Simulation summary

| formula | space group | case | theory | remark | result |
|---|---|---|---|---|---|
| Nb vacancy on Al/Nb-terminated D022 Al3Nb(112) | - | unreconstructed surface | r2SCAN meta-GGA | not checked against measurements; a lower path may exist; uses lower magnetic states in which it wasn't relaxed; an unusually large prefactor, for which the harmonic approximation is untested | Vineyard pre-exponential factor of the jump rate along [11-1] 1900 THz |
| alpha-Ga2O3 | R-3c | Sb substitutional on Ga (Sb_Ga) | r2SCAN meta-GGA | this charge state isn't settled | antimony Bader net charge at a total defect charge of +2 3.09 e; antimony Bader net charge at a total defect charge of 0 2.05 e |
| the gas-phase dissociative ionization e⁻ + SeH(vinyl) → Se(vinyl)⁺ (rearranged) + H + 2 e⁻ | - | - | ωB97M-V//ωB97X-D3(BJ) | not checked against measurements; a ground state's spin is unsure | thermochemical threshold Eth(0 K) 11.61 eV |
| amorphous phase of In-Ga-Zn-O with 3:1:2 cation stoichiometry | - | O atom (bonded to 2 In and 1 Ga; 2.95 Å from the defect) at an O vacancy holding one H (charge -1; as H on metal; the missing O was bonded to 4 In; nearest metals In at 1.9 Å, In at 2.0 Å, In at 2.3 Å, In at 2.3 Å and Ga at 3.5 Å) | LAK on r²SCAN geometries | such values missed their lab check; a learned potential made the glass; metals trap two of the electrons, and in HSE06 such forms are almost never as stable as charge +1 | C_Q (e²qQ/h) of ¹⁷O 4.45 MHz |